According to r²SCAN on HSE06 geometries, an Os dopant on an In site in bixbyite indium(III) oxide (space group Ia-3, cubic) (charge +1, spin 1, on the In site with 6 O at a mean 2.18 Å, about Ci symmetry, nucleus: In with 6 O at 2.12 to 2.29 Å, 3.36 Å from the atom with the most spin, mean of 2 alike) (remark: the isotropic part lacks core polarization) has an isotropic hyperfine coupling constant a_iso for ¹¹⁵In of 125 MHz and an axial component of the ¹¹⁵In hyperfine tensor, (A∥ − a_iso)/2 of 3.35 MHz.